DFT results

Task: estimate the GGA-PBE result for LuScSe₈Ta₂ (Cm) ((010) in-plane biaxial strain of +3%, no out-of-plane cell relaxation).
Answer: m_e* 0.66 mₑ

Task: estimate the GGA-PBE result for Ga₂LaLuO₆ (P4/mmm).
Answer: m_e* 0.61 mₑ

Q: What does GGA-PBEsol give for ZnSn2CdO4 (P4mm)?
A: The m_e* is 0.24 mₑ.

Q: What does GGA-PBE give for Al₅As₆In₂P (Cm) (applied [100]–[010] shear of +1.8%)?
A: The m_e* is 0.08 mₑ.

Task: estimate the LDA result for ordered MnS₀.₅Se₀.₅ (C2/m) (-0.8% uniaxial deformation along [001]) (remark: doubtful).
Answer: m_e* 0.78 mₑ

Task: estimate the r²SCAN result for SrBiSbO6 (P312).
Answer: m_e* 0.47 mₑ

Task: estimate the GGA-PBEsol result for SnSiO4 (F-43m).
Answer: m_e* 0.49 mₑ

Q: What does GGA-PBEsol give for cubic CaTiO3 (Pm-3m)?
A: The m_e* is 0.53 mₑ.

Task: estimate the GGA-PBEsol result for Be₂MgO₅Zn₂ (Cm) (+1.5% equibiaxial strain in (001)).
Answer: m_e* 0.35 mₑ

Task: estimate the r²SCAN result for AlGaIn₂O₆ (P6̄m2) (-1.5% equibiaxial strain in (0001)).
Answer: m_e* 0.27 mₑ

Q: What does vdW-DF-C09 give for GeZnSn2O6 (R3)?
A: The m_e* is 0.46 mₑ.

Q: What does GGA-PBE give for KLaO₂ (R3̄m) (+3.6% equibiaxial strain in (101̄0))?
A: The m_e* is 0.48 mₑ.

Q: What does AM05 give for gold sesquioxide (Fdd2) (+2.4% uniaxial deformation along [001])?
A: The m_e* is 0.98 mₑ.

Task: estimate the WC result for CaCl₂H₂K₂ (P4/mmm).
Answer: m_e* 0.82 mₑ

Q: What does AM05 give for BaF₃Na (Pm3̄m)?
A: The m_e* is 0.65 mₑ.

Q: What does GFN1-xTB (tight binding) give for ordered Ge₀.₂Si₀.₈ (R3m) (-1% equibiaxial strain in (101̄0))?
A: The m_e* is 0.34 mₑ.

Task: estimate the GGA-PBE result for O₆PbSc₂Zr (Pmn2₁) (+4.5% uniaxial deformation along [100]) (remark: doubtful).
Answer: m_e* 2.46 mₑ

Task: estimate the GGA-PBE result for cubic zirconium(IV) oxide (under an applied pressure of 10 GPa).
Answer: m_e* 0.77 mₑ

Task: estimate the rVV10 result for AlB₃N₄ (C2/m) (+1% equibiaxial strain in (001)).
Answer: m_e* 0.73 mₑ

Q: What does r²SCAN+D4 give for ilmenite-type lithium metaarsenate?
A: The m_e* is 0.56 mₑ.

Task: estimate the GLLB-SC result for CsAu3O2 (P-3m1).
Answer: m_e* 2.13 mₑ

Task: estimate the GGA-PBE result for GaHgInTe₄ (I4̄) (+1.5% equibiaxial strain in (001)).
Answer: m_e* 0.08 mₑ

Q: What does GGA-PBEsol give for CdF₆PbRb₂ (P4/mmm)?
A: The m_e* is 0.55 mₑ.

Task: estimate the GGA-PBEsol result for Ge₃HfO₈ (P2/m).
Answer: m_e* 0.27 mₑ